DFT results

Q: What does PBEsol give for Ga-site Cd in Ir<sub>2</sub>ZnGa (#225) (1 out of 8)?
A: The average DOS within approximately ±0.4 eV of the Fermi level is 0.361 states/eV per atom.